DFT results

At the r2SCAN ΔSCF on r2SCAN+rVV10 geometries level, a Br atom (bonded to Hf of the surface) of reacted HBr (split into Br (on Hf) and H (on O)) on amorphous HfO2 surface at a coverage of 6.7 F atoms per nm² (adsorbed at a surface density of 0.84 × 10¹⁴ per cm²) (remark: its lab check passed, but had no case like this; one small patch, and a learned potential made the glass; the surface is metastable, as it has a lower form; other products may be lower) shows a binding energy Eb of the bromine 3d5/2 level with respect to the vacuum level of the surface without adsorbates (calibrated to one measured line) of 73.61 eV.